Computed values

Formula  Space group  System  Theory  Oxygen-17 quadrupole coupling constant (QCC) [MHz]  Integrated spin magnetization in the atom's Voronoi volume [electrons]
alpha-quartz SiO2  P3221  Ag on Si's site, charge -2, spin 1/2, about C2 symmetry, nucleus: O with 1 Si at 1.55 Å and 1 Ag at 2.19 Å, 2.19 Å from the atom with the most spin, mean of 2 alike  r²SCAN on HSE06 geometries  -2.88  0.089